Computed values

A surface Hf atom (bonded to 4 O and 4 F; 2.4 Å below the adsorbate-free surface's top heavy atom) beside reacted AlMe3 (split into CH3Al (on F) and C2H6 (with no bond to the surface)) on fluorinated monoclinic HfO2(-111), with 18.3 F per nm² (coverage 0.76 per nm²) was studied in r2SCAN ΔSCF on r2SCAN+rVV10 geometries (remark: its lab check passed, but had no case like this; the surface is metastable, as it has a lower form; its calibration, in a metal, may not carry over; other products may be lower; less sure, as electrons probably drifted into a level that the hole pulls down; less sure for a transition metal in a compound), where its core-level Hf 4f7/2 binding energy (from the vacuum level of the adsorbate-free surface, calibrated to one measured line) equals 22.93 eV.